Simulation summary

Compound, Space group, Case, Theory, Remark, Result
MgCdSSe, P4/mmm, "(110) surface, 16.3 Å film", HSE06, -, γ_surf 0.2 J/m2
SrPdMnGe2(100), "I-4m2, #119", 8.5 Å film, r²SCAN, -, computed energy gap 0.0 eV
β-selenium dioxide, -, "vanadium incorporated on the Se sublattice (site 2 of 2), 1 in 8", r2SCAN+rVV10, doubtful, maximum local spin moment 0.780 μB
Zn2NI(001), "Pnma, #62", 11.8 Å film, HSE06, -, electron affinity 3.9 eV
Ir3Ni4, "I4/mmm, #139", "Ru incorporated on the Ir sublattice (RuIr) (next to 8 Ir and 4 Ni), 1 in 15", r²SCAN, -, electronic DOS in a window of about ±0.4 eV centered on the Fermi energy 1.421 states/eV per atom
CaMg5Ag2(100), "Immm, #71", 5.4 Å film, r²SCAN, -, γ_surf 0.8 J/m2
AgHg2InS4, Cm, -, r²SCAN, -, volume per atom 25 Å³/atom
Mg4STe3, "Pmm2, #25", "P incorporated on the S sublattice (PS), 1 in 4", GGA-PBEsol, -, ΔE_sub 3.0 eV
CaGdLi2Pb2, "C2/m, #12", -, GGA-PBEsol, -, magnetic moment 1.2 μB per atom
Sr3Pd4Bi2Sb2, "P-3m1, #164", "Sn incorporated on the Sb sublattice (SnSb), 16.7% Sn", optB88-vdW, -, electronic DOS in a window of about ±0.4 eV centered on the Fermi energy 0.418 states/eV per atom
Ca2LaFeO6, "R-3, #148", "neutral Ca-on-La antisite (CaLa), 40-atom cell", r²SCAN, not the ground state, total magnetic moment per cell 13 μB; maximum local spin moment 2.533 μB
4H-silver, -, -, HSE03, -, electronic DOS in a window of about ±0.2 eV centered on the Fermi energy 0.247 states/eV per atom; mean magnitude of the group velocity on the Fermi surface 15.38 10⁵ m/s
Hf3MnIr2(110), "P4/mmm, #123", 9.2 Å film, HSE06, -, magnetic moment 0.3 μB per atom
Fr2GeAs2, "Ibam, #72", -, r²SCAN, -, electron band mass 0.17 mₑ
MoCo2Cu, "I4/mmm, #139", -, SevenNet-l3i5 (machine-learned potential), -, elastic modulus C44 110.7 GPa; Voigt-Reuss-Hill Poisson ratio ν_VRH 0.354; longitudinal wave velocity of the polycrystalline aggregate 6.139 km s⁻¹; transverse elastic wave velocity in the polycrystal 2.915 km s⁻¹; elastic-constant Debye temperature TD 424.7 K
HfTiNi2(010), "P21/m, #11", 4.0 Å film, r²SCAN, -, work function φ 4.2 eV